Simulation summary

Crystal  Symmetry  System  Theory  Remark  net magnetic moment of the simulation cell (spin only) [Bohr magnetons]  Maximum site-projected spin moment [Bohr magnetons]
lithium orthothioborate (Li₃BS₃)  Pnma, no. 62  neutral V_Li (site 2 of 2), 28-atom cell  r2SCAN+D3(BJ)  -  1  0.175
Sb₂Se₂Te  -  I_Te in a sheet, under +1.5% of biaxial strain in its plane, 1 in 7  DFT (PBE)  doubtful  0.353  0.014
Sc₃AlN₄  R-3m, no. 166  Hg_Al, 1 in 4  AM05  doubtful: a missing or small moment may come from starting with too little spin, or none  0.000  0.000
Bi₃Te₂Se  P3m1, no. 156  Cl_Se (site 1 of 2), 1 in 6  PBE+D3(BJ)  doubtful  0.311  0.037
Al₃PAs₂  P3m1, no. 156  Ge_P, under +1.2% of biaxial strain in the (0001) plane ({111} on the underlying cubic axes), 1 in 4  SCAN  doubtful  0.448  0.039
AlPb₂TaO₆  Pmm2, no. 25  neutral V_O (site 2 of 5), 40-atom cell  DFT (PBEsol)  doubtful  0.219  0.006
SnSi₅C₆  P3m1, no. 156  neutral V_Si (site 3 of 5), 36-atom cell  DFT (PBE)  doubtful  0.242  0.169
germanium nitride (Ge₃N₄)  I-43d, no. 220  C_N, 1 in 16  DFT (PBEsol)  -  1  0.233
Li₂TaNbO₆  R3, no. 146  neutral V_Li (site 1 of 2), 40-atom cell  DFT (PBEsol)  -  0.999  0.085
Mo₄SSe₇  P3m1, no. 156  neutral Moᵢ, 36-atom cell  rVV10  -  4  2.170
ZnPb₃O₄  P4mm, no. 99  In_Pb (site 3 of 3), 16.7% In  PBEsol+D3  -  0.991  0.174
Pb₃GeSi₃C₅  P3m1, no. 156  neutral V_Pb (site 1 of 3), 36-atom cell  DFT (PBEsol)  doubtful: the moment doesn't fit the electron count, so bands are partly filled on this k-mesh  2.753  0.399